ThTc2 (P63/mmc): calculated and measured properties

Superconducting temperature: calculated: PBEsol with spin–orbit coupling, by Allen and Dynes formula 2.7 K; PBEsol with spin–orbit coupling, by McMillan's formula 2.7 K; isotropic Eliashberg theory in PBEsol 2.4 K; r²SCAN, by McMillan's formula 3 K; r²SCAN 2.6 K; anisotropic Eliashberg theory in PBEsol 2.5 K; r²SCAN, by Allen and Dynes formula 3.1 K; PBEsol with spin–orbit coupling 2.3 K | experiment: 5.3 K (C-14)
Band gap: calculated: PBE 0.00 eV; r²SCAN 0.00 eV; PBEsol 0.00 eV | experiment: 0 eV (C-14, a metal, no gap)